1. interstitial F at the coincidence interface of IrAl(110) with Ta-terminated WC-type TaN(0001), one solute atom per 1.14 nm², matched at 9:16 surface cells, rotated by 5.9°, TaN strained by -0.4% and -4.2%: r2SCAN meta-GGA (remark: not checked against measurements; an idealized interface, with no sites tried inside the TaN; the host has moments that may be an artifact; the conductor would break within itself first) free surface segregation energy, bulk IrAl interstitial site → IrAl fracture surface (negative when surface-bound) -5.31 eV